{"compound": "MgAuZn2", "space_group": "I4/mmm", "method": "PBEsol", "formation energy [eV per atom]": -0.27}
{"compound": "Hf2AlN MAX phase", "space_group": "P63/mmc", "method": "HSE06", "density [g/cm³]": 10.55, "energy above competing phases [meV/atom]": 15}
{"compound": "garnet-type Li₃Nd₃W₂O₁₂", "method": "HSE06", "remark": "4f levels left out", "calculated least direct gap [eV]": 4.82}
{"compound": "ZrTiInN", "space_group": "P-3m1", "system": "(10-11) surface", "method": "r²SCAN", "work function [eV]": 3.89}
{"compound": "Zr4GeC2", "space_group": "Cmcm", "method": "r²SCAN", "bulk modulus [GPa]": 167}
{"compound": "Rb2TiTe3O12", "space_group": "R-3m", "method": "HSE06", "calculated least direct gap [eV]": 3.71}
{"compound": "Co3FeS8", "space_group": "R-3", "method": "r²SCAN", "shear modulus [GPa]": 80, "Young's modulus [GPa]": 198}
{"compound": "YZr4N4", "space_group": "I4/m", "system": "(001) surface", "method": "r2SCAN+rVV10", "work function [eV]": 2.54}
{"compound": "NaRh₄As₁₂", "space_group": "Im3̄, no. 204", "method": "r2SCAN+rVV10", "shear modulus [GPa]": 77, "Young's modulus [GPa]": 193}
{"compound": "Na3Zn2SbO6", "space_group": "C2/m", "system": "(10-1) surface", "method": "r²SCAN", "surface energy [J/m²]": 0.82}
{"compound": "LiFeSnO₄", "space_group": "Imma, no. 74", "method": "HSE06 (on a learned potential's structures, which DFT didn't relax again where its forces were small, with any size correction from that potential's own relaxations, and in HSE06's lattice)", "migration barrier for interstitial Cu along the easiest path, by HSE06 [eV]": 0.444}
{"compound": "LaMgGa₄", "space_group": "P6/mmm, no. 191", "method": "r2SCAN+rVV10", "elongation of the equilibrium shape": 1, "flatness of the equilibrium shape": 1.13, "share of the equilibrium shape on its main form of face [%]": 47, "mean surface energy of the equilibrium shape [J/m²]": 1.042, "formation energy of a 5 nm particle [eV per atom]": -0.342, "sphericity of the equilibrium shape": 0.97}
{"compound": "Sc₂AuGe", "space_group": "P2₁/m, no. 11", "method": "r²SCAN", "magnetic moment [μB per atom]": 0.00}
{"compound": "Lu2Mo4O15", "space_group": "P21/c", "method": "r2SCAN+U", "calculated band gap [eV]": 3.77}
{"compound": "LiNb4S8", "space_group": "R3m", "method": "r²SCAN", "elongation of the equilibrium shape": 1, "share of the equilibrium shape on its main form of face [%]": 89}
{"compound": "Pb₄TiO₁₀", "space_group": "P1̄, no. 2", "method": "r²SCAN", "volume [Å³ per atom]": 13.2}